First-principles data

According to HSE, AgLiCs2Br2Cl2 (Pmm2, no. 25) has a density of 3.814 g/cm³, a mean distance to the nearest neighbour of 2.825 Å, a lattice constant a of 5.023 Å, a lattice constant b of 5.271 Å, a lattice constant c of 10.05 Å and a mean distance from Br to its nearest neighbour of 2.618 Å.
At the r²SCAN level, a Br_C center in 211 MAX phase vanadium aluminum carbide (on 1 of 8 sublattice sites) shows a lattice constant a of 2.920 Å, a lattice constant c of 13.42 Å, a mean distance from the doped site to its 6 nearest neighbours of 2.345 Å and a change in volume per atom of 4.782 %.
At the HSE level, the (100) surface of PdZn3 (I4/mmm) (3.7 Å film) (remark: doubtful: it includes the strain energy of another functional's geometry) shows a surface energy of 1.24 J/m².
At the SevenNet-l3i5 (machine-learned potential) level, HoRbS2 (R-3m, no. 166) (remark: not the ground state) shows a formation energy of -1.87 eV per atom.
At the vdW-DF2 level, Y9Al3S2O (P-3m1) shows a density of states within about 0.4 eV of the Fermi level of 0.727 states/eV per atom.
At the HISS level, the (11-20) surface of Ga3BN3P (P3m1) (7.9 Å film) shows a theoretical band gap of 2.37 eV.
According to r²SCAN, the ZnBeTe2 (010) surface (Cm, no. 8) (slab thickness = 8.2 Å) has a surface energy of 0.35 J/m².
At the GGA-PBEsol level, Sn3Pb2MgTe6 (C2/m, no. 12) shows a lattice constant a of 19.35 Å, a lattice constant b of 4.452 Å, a lattice constant c of 8.910 Å and a β of the conventional cell of 103.1 °.
According to HSE, a neutral S vacancy (site 5 of 9) in Ta2W3S9Se (R3m) (45-atom cell) has a density of states within about 0.4 eV of the Fermi level of 0.175 states/eV per atom.
According to GGA-PBEsol, the AlCoIrMn (110) surface (F-43m, no. 216) (slab thickness = 8.3 Å) has a surface energy of 2.53 J/m².
At the r²SCAN level, a Nb_V center (next to 6 Al and 6 V) in Al4V5 (I4/mmm, no. 139) (on 1 of 15 sublattice sites) shows a density of states within about 0.4 eV of the Fermi level of 0.608 states/eV per atom.
According to GGA-PBEsol, aluminum (P31m, no. 157) has a lattice constant a of 7.767 Å and a lattice constant c of 2.854 Å.